First-principles data

With GGA-PBEsol, we obtain for a neutral V<sub>Ru</sub> center in RuCuAg (space group I4mm) (27-atom cell) a DOS near E<sub>F</sub> (about ±0.4 eV) of 0.803 states/eV per atom.
With AM05, we obtain for ordered PbZr<sub>0.5</sub>Ti<sub>0.5</sub>O<sub>3</sub> (space group Pmm2) a calculated largest eigenvalue gap in the neighborhood of the Fermi level of 2.349 eV and a calculated occupied-unoccupied gap of 2.349 eV.
With GGA-PBE, we obtain for a neutral O<sub>i</sub> center in tetragonal WSi<sub>2</sub> (under +1% of biaxial strain in the (001) plane, 27-atom cell) a DOS near E<sub>F</sub> (about ±0.4 eV) of 0.196 states/eV per atom.
Calculations on a Ti<sub>Sb</sub> center (site 1 of 3) in a sheet of BiSb<sub>3</sub>Se<sub>6</sub> (1 in 6) with DFT-LDA (remark: doubtful) yield a vacuum work function of 4.94 eV.
Calculations on an As<sub>Se</sub> center in ordered InTe<sub>0.25</sub>Se<sub>0.25</sub>S<sub>0.5</sub> (space group P3m1) (1 in 4) with PBE+D3(BJ) yield a substitution energy E<sub>sub</sub> of 1.49 eV.
Calculations on a Ta<sub>Sn</sub> center (site 2 of 4) in ordered SnS<sub>1.25</sub>Se<sub>0.75</sub> (space group P3m1) (25% Ta) with DFT-LDA yield a calculated occupied-unoccupied gap of 0.000 eV.
Calculations on In<sub>3</sub>AlGaN<sub>2</sub>Sb<sub>3</sub> (010) (space group Cm) (8.0 Å film) with r²SCAN yield a valence band maximum below the vacuum level of 4.81 eV.
With r²SCAN, we obtain for Ta<sub>6</sub>AlSiC<sub>4</sub> (space group P-6m2) a cell length a of 3.109 angstrom and a c lattice constant of 18.64 angstrom.
Calculations on Lu<sub>3</sub>TaO<sub>7</sub> (space group Cmcm) with RPBE (remark: doubtful: it includes the strain energy of another functional's geometry) yield a formation enthalpy of -3.21 eV atom⁻¹.
Calculations on a S<sub>Sb</sub> center (site 3 of 6) in Ga<sub>7</sub>AsSb<sub>6</sub> (space group Cm) (1 in 18) with r²SCAN yield a cell length a of 7.432 angstrom, a cell length b of 4.288 angstrom, a c lattice constant of 24.55 angstrom, a mean dopant–neighbour distance over the 4 closest atoms of 2.522 angstrom and a change in average atomic volume of -0.659 %.
With PBEsol+D3(BJ), we obtain for a two-dimensional structure of BiSbS<sub>2</sub>I<sub>2</sub> (space group Pmc2<sub>1</sub>) (1 layer) a cleaving energy of 1.04 J/m2.
With SCAN, we obtain for a neutral Si vacancy (next to 1 Mo, 5 Si and 4 W) in W3MoGeSi7 (space group Amm2) (24-atom cell, from the pure elements) (remark: doubtful: it includes the strain energy of another functional's geometry) a formation enthalpy of 3.06 eV.
Calculations on a two-dimensional structure of TaNbWSe<sub>4</sub>S<sub>2</sub> (space group Cm) (1 layer) with DFT-LDA (remark: doubtful: it includes the strain energy of another functional's geometry) yield a formation enthalpy of -0.85 eV atom⁻¹.
Calculations on a two-dimensional structure of PtS<sub>2</sub> (space group P-3m1) (2 layers) with PBE+D3(BJ) yield an electron affinity (EA) of 4.78 eV.
Calculations on TaRuN (space group P4/nmm) with GGA-PBE yield a DOS near E<sub>F</sub> (about ±0.2 eV) of 0.731 states/eV per atom, a G<sub>Hill</sub> of 151.5 GPa, a Hill-averaged Young's modulus of 387.7 GPa, a stiffness matrix element C11 of 518.8 GPa, a stiffness matrix element C12 of 249.9 GPa and a stiffness matrix element C13 of 179.7 GPa.
With HSE06@PBE, we obtain for the (100) surface of anhydrite (CaSO<sub>4</sub>) (7.0 Å film) a calculated smallest valence-to-conduction band gap at the same k-point of 7.546 eV.